Compound  Case  Method  Remark  Result
a-Al2O3/a-InGa3Zn2O8 interface with a nearby oxygen vacancy  distance to interface 2 = 3.1 Å, in a-Al2O3, Al coordination number 3  TASK  one site in one model; one charge is only metastable; a lower structure may be missing; the same calculation in HSE06 missed its lab check  transition level above valence band of amorphous InGa3Zn2O8 (+2/+1) 3.45 eV; transition level above valence band of amorphous InGa3Zn2O8 (+2/0) 3.23 eV
an O vacancy with added S near the interface of amorphous HfO2 on amorphous InGa3Zn2O8  0.2 Å into the amorphous HfO2 from interface 1  DFT-HSE06  one site in one model; one charge is only metastable; the glass itself may hold the carrier; includes a wider rearrangement of the stack; this method missed its lab check  transition level above valence band of amorphous InGa3Zn2O8 (+2/+1) 3.52 eV